DFT results

V_S near the interface of amorphous SiO2 deposited on monolayer MoS2 (interface 1, 1.5 Å into the single-layer MoS2, bonded to 3 Mo) was studied in HSE06+D3(BJ) (remark: one site in one model; shallow levels aren't counted; a broken-symmetry spin state), where its stable charge with the Fermi level at the VBM of monolayer MoS2 equals 0.00 e and its stable charge with the Fermi level at the CBM of monolayer MoS2 equals -1 e.